{"compound": "gas-phase dissociation WCl5(SMe) → WCl5 + SMe", "method": "PBE0-D3(BJ)//ωB97X-D3(BJ)", "remark": "not checked against measurements", "bond dissociation energy (BDE) at 0 K [eV]": 1.45}
{"compound": "gas-phase bond fission of (SiF₃)₂O yielding SiF₃OSiF₂ + F", "system": "parent molecule: hexafluorodisiloxane", "method": "B2GP-PLYP-D3(BJ)//ωB97X-D3(BJ)", "remark": "not checked against measurements", "bond dissociation energy (BDE) at 0 K [eV]": 6.96}
{"compound": "gas-phase dissociation Hf(NMe2)3(OMe) → Hf(NMe2)3 + OCH3", "method": "r²SCAN-D4//ωB97X-D3(BJ)", "remark": "not checked against measurements", "bond dissociation energy (BDE) at 0 K [eV]": 5.04}
{"compound": "gas-phase dissociation SiMe2(nPr) → SiMe2 + nPr", "method": "PBE0-D3(BJ)//ωB97X-D3(BJ)", "remark": "not checked against measurements", "bond dissociation energy (BDE) at 0 K [eV]": 2.64}
{"compound": "the gas-phase dissociation COBr2 → CBr2 + O", "method": "B2GP-PLYP-D3(BJ)//ωB97X-D3(BJ)", "remark": "not checked against measurements", "bond dissociation energy (BDE) at 0 K [eV]": 7.28}
{"compound": "Rh(SiH₃)(CO)₂(g) dissociating to Rh(SiH₃)(CO)(g) and CO(g)", "method": "B2GP-PLYP-D3(BJ)//ωB97X-D3(BJ)", "remark": "not checked against measurements", "bond dissociation energy (BDE) at 0 K [eV]": 1.59}
{"compound": "gas-phase bond fission of SnH₃I yielding SnH₃ + I", "method": "B2GP-PLYP-D3(BJ)//ωB97X-D3(BJ)", "remark": "not checked against measurements", "bond dissociation energy (BDE) at 0 K [eV]": 2.80}
{"compound": "VO(NH₂)₂(g) dissociating to VO(NH₂)(g) and NH₂(g)", "method": "r²SCAN-D4//ωB97X-D3(BJ)", "remark": "not checked against measurements", "bond dissociation energy (BDE) at 0 K [eV]": 4.29}
{"compound": "gas-phase dissociation GeMe(OH)3 → Ge(OH)3 + CH3", "method": "B2GP-PLYP-D3(BJ)//ωB97X-D3(BJ)", "remark": "not checked against measurements", "bond dissociation energy (BDE) at 0 K [eV]": 3.46}
{"compound": "the gas-phase dissociation MoCl(CO)5 → Mo(CO)5 + Cl", "method": "r²SCAN-D4//ωB97X-D3(BJ)", "remark": "not checked against measurements", "bond dissociation energy (BDE) at 0 K [eV]": 2.57}
{"compound": "the gas-phase dissociation RuCl3Br → RuCl3 + Br", "method": "CCSD(T)//ωB97X-D3(BJ)", "remark": "not checked against measurements; some of this molecule's thresholds have a large triples correction; a ground state's spin is unsure", "bond dissociation energy (BDE) at 0 K [eV]": 1.94}
{"compound": "gas-phase bond fission of SOBr₂ yielding SOBr + Br", "method": "r²SCAN-D4//ωB97X-D3(BJ)", "remark": "not checked against measurements", "bond dissociation energy (BDE) at 0 K [eV]": 1.73}